DFT results

| Compound | Symmetry | Theory | Remark | Energy of mixing from TiMnAl2 and TiMnGa2 in the P4/mmm structure [meV/atom] |
|---|---|---|---|---|
| tetragonal TiMnAlGa | I4/mmm, no. 139 | optB88-vdW | doubtful: it includes the strain energy of another functional's geometry | -1.831 |